When Li2Mg2InGaO6 [C2] is calculated with DD-r2SCANH, the calculated energy band gap is 6.2 eV.
We ran DFT-PBEsol on ZnAlAsS [R3m, No. 160] and found that its θ_D from the mean sound velocity is 368.1 K.